Q: What does HSE give for KIBr in C2/m (remark: doubtful: it includes the strain energy of another functional's geometry)?
A: The mixing energy relative to KBr2 and KI2 in the C2/m structure is -45.80 meV atom⁻¹.

Q: What does HSE give for K2I3Br in C2/m (remark: doubtful: it includes the strain energy of another functional's geometry)?
A: The mixing energy relative to KBr2 and KI2 in the C2/m structure is 60.89 meV atom⁻¹.